{"formula": "HfN5Zr4", "sg": "I4/mmm, No. 139", "case": "Nb_Zr center (site 2 of 2), x_Nb = 25%", "xc": "mBEEF", "remark": "doubtful: the average over energy may be far from the value at the Fermi level itself, and can even change the other way", "mean density of states in a window of roughly ±0.4 eV centred on EF [states/eV per atom]": 0.320}
{"formula": "In3Ni2", "sg": "P-3m1, No. 164", "case": "Mo_Ni center, 1 out of 12", "xc": "r²SCAN", "mean density of states in a window of roughly ±0.4 eV centred on EF [states/eV per atom]": 0.427}
{"formula": "Al5Ba2SnSr3", "sg": "P-6m2, No. 187", "xc": "HSE12s", "mean density of states in a window of roughly ±0.4 eV centred on EF [states/eV per atom]": 0.290}
{"formula": "Ag5In3", "sg": "Cmmm", "case": "Pt substituting for Ag (site 1 of 3), 1 in 20", "xc": "PBEsol", "mean density of states in a window of roughly ±0.4 eV centred on EF [states/eV per atom]": 0.315}
{"formula": "Ta4InC3", "sg": "P63/mmc", "xc": "r²SCAN-L", "mean density of states in a window of roughly ±0.4 eV centred on EF [states/eV per atom]": 0.287}
{"formula": "NZnZr2", "sg": "P63/mmc, No. 194", "xc": "PBEsol", "mean density of states in a window of roughly ±0.4 eV centred on EF [states/eV per atom]": 0.536}
{"formula": "CaGaIn6", "sg": "P4/mmm, No. 123", "case": "V_In× center (site 2 of 2), 32-atom simulation cell", "xc": "r²SCAN+SOC", "mean density of states in a window of roughly ±0.4 eV centred on EF [states/eV per atom]": 0.448}
{"formula": "Hf5Te4", "sg": "I4/m, No. 87", "case": "In_Hf center (13-fold site), 1 out of 15", "xc": "optB88-vdW", "mean density of states in a window of roughly ±0.4 eV centred on EF [states/eV per atom]": 0.572}